Calculated properties

| formula | system | theory | remark | result |
|---|---|---|---|---|
| Si vacancy with added 3 H near the interface of SiO2 on Si(001) (model 2) | Si side of interface 1, d = 2.7 Å | r²SCAN | one site in one model; includes a wider rearrangement of the stack; not checked against measurements | reaction energy ΔE for passivation with a reservoir of H2 molecules (Fermi level in the middle of the silicon band gap, negative when exothermic) -1.89 eV |
| Si on Ga's site with added H near the interface of Si3N4 on the polar faces of Al0.25Ga0.75N | site in Al0.25Ga0.75N, distance to interface 1 = 3.2 Å, Al0.25Ga0.75N(0001) metal face next to Si3N4 | HISS | one site in one model; the passivant doesn't stay bonded at the defect; not checked against measurements | defect passivation energy with a reservoir of H2 molecules and a mid-gap Fermi level in Al0.25Ga0.75N (negative for an exothermic reaction) 0.59 eV |
| Hf on Ga's site with added H near the interface of amorphous Al2O3 on β-Ga2O3(-201) | 2.3 Å into the β-Ga2O3 from interface 1 | HISS | one site in one model; its depth differs with its charge; not checked against measurements | passivation reaction energy (negative if exothermic) exchanging atoms with H2 molecules (Fermi level at mid-gap of β-Ga2O3) -1.02 eV |
| O vacancy with 2 added H atoms near the monoclinic HfO2(001)/amorphous SiO2 interface | 5.9 Å from interface 1, on the monoclinic HfO2 side | HISS | one site in one model; its depth differs with its charge; not checked against measurements | passivation reaction energy (negative if exothermic) exchanging atoms with H2 molecules (Fermi level at mid-gap of monoclinic HfO2) -1.77 eV |
| O on N's site with added H near the interface of Si3N4 on the polar faces of GaN | 3.9 Å into the GaN from interface 1, the Ga face, (0001), of GaN against Si3N4 | r²SCAN | one site in one model; not checked against measurements | defect passivation energy with a reservoir of H2 molecules and a mid-gap Fermi level in GaN (negative for an exothermic reaction) 1.22 eV |
| Sn on Ga's site with added H near the interface of amorphous SiO2 on β-Ga2O3(-201) | site 2.6 Å deep in the β-Ga2O3 layer from interface 1 | r²SCAN | one site in one model; not checked against measurements | passivation reaction energy (negative if exothermic) exchanging atoms with H2 molecules (Fermi level at mid-gap of β-Ga2O3) -0.40 eV |
| 4H-decorated Si vacancy near the HfO2/Si(001) interface | 3.1 Å into the silicon from its upper (001) interface with HfO2 (interface 1) | HSE | one site in one model; includes a wider rearrangement of the stack; its rebonding leaves an atom further out short of a bond; not checked against measurements | reaction energy ΔE for passivation with a reservoir of H2 molecules (Fermi level in the middle of the silicon band gap, negative when exothermic) -2.09 eV |
| C on Si's site with added H near the interface of nitrided SiO2 on 4H-SiC(11-20) | 0.9 Å into the 4H-SiC from interface 1 | r²SCAN | one site in one model; the passivant doesn't stay bonded at the defect; not checked against measurements | energy of the passivation reaction with atoms taken from or returned to H2 molecules, for a Fermi level in the middle of the 4H-SiC band gap (negative when exothermic) -0.90 eV |